Computed values

When a neutral Cr vacancy in Cr4GeSe8 in F-43m (26-atom cell, from the pure elements) is calculated with PET-OMat-S (machine-learned potential), the formation energy E_f is 2.19 eV.
When a neutral H vacancy defect (1-fold site) in Sr2H3B5O11 in C2 (42-site supercell, all Δμ = 0 relative to the elemental phases) is calculated with MACE-MPA-0 (machine-learned potential), the formation energy E_f is 2.71 eV.
When Pb incorporated on the Pd sublattice in PdTe5 in P2/m (substitution level 1/4) is calculated with r²SCAN, the unit cell dimension a is 5.303 angstrom, the unit-cell parameter b is 4.243 angstrom, the cell length c is 8.211 angstrom, the mean distance between the dopant and its 6 nearest neighbours is 3.132 angstrom and the relative change in volume per atom is 3.930 %.
We ran HSE06 on CoNb3S6 in P6_322 (remark: doubtful: a missing or small moment may come from starting with too little spin, or none) and found that its N(E) within ~0.4 eV of EF is 0.184 states/eV per atom.
When Pt incorporated on the Pd sublattice (site 2 of 2) in HfFePd6 in P6_3/mmc (substitution level 1/24) is calculated with PBEsol, the ΔE_sub is -0.24 eV.
When VPd in Pnma is calculated with SevenNet-l3i5 (machine-learned potential) (remark: without LO-TO splitting), the maximum zone-center phonon frequency (no LO-TO splitting) is 243 1/cm.
When the (101) surface plane of Ag9Cu in P4/m (d_slab = 13.5 Å) is calculated with r²SCAN, the mean nearest-neighbour distance is 2.787 angstrom, the film thickness (nucleus to nucleus) is 12.77 angstrom and the shortest nearest-neighbor distance is 2.710 angstrom.
We ran PBEsol on Pb6S2Te3Se in Cm (remark: doubtful) and found that its me* is 0.12 m_e.
We ran PBEsol on the (100) surface plane of TaMoSi in Pnma (d_slab = 6.8 Å) and found that its E_vac − EF is 3.81 eV.
When the (001) surface plane of Rb2K2OBr2 in I4/mmm (d_slab = 8.6 Å) is calculated with r²SCAN, the theoretical bandgap is 1.66 eV.
We ran v2-sregTM on HfMnIr2 in Fm-3m and found that its magnetic moment per atom is 1.23 μB per atom.
When Si2SeS in C2 is calculated with LDA (remark: doubtful: it relaxed to a cell whose proportions differ from the given one's by over 8%), the theoretical bandgap is 0.00 eV.